First-principles data

Task: estimate the GGA-PBEsol result for an ordered alloy formed by replacing 1 out of every 8 Si atoms with As in elemental silicon (Fd-3m, cubic) (neutral Si7As supercell, space group P-43m, (111)[11-2] shear, all other stress components relaxed).
Answer: true shear stress (at 21% shear strain) 3.23 GPa, true shear stress (at 24.5% shear strain) 3.83 GPa, true shear stress (at 28% shear strain) 4.54 GPa, true shear stress (at 31.5% shear strain) 5.10 GPa, true shear stress (at 33.9% shear strain) 5.20 GPa and true shear stress (at 35% shear strain) 5.17 GPa

Q: What does r²SCAN give for an ordered alloy with Be on 1 of 8 Al sites in AlN (P63mc) (wurtzite structure, neutral Al7BeN8 cell of symmetry P3m1, in shear on (10-10) along [-12-10], other stresses relaxed)?
A: The true shear stress (at 1.4% shear strain) is 1.36 GPa, the true shear stress (at 3.5% shear strain) is 3.37 GPa, the true shear stress (at 7% shear strain) is 6.92 GPa, the true shear stress (at 10.5% shear strain) is 10.2 GPa, the true shear stress (at 14% shear strain) is 13.1 GPa and the true shear stress (at 17.5% shear strain) is 15.4 GPa.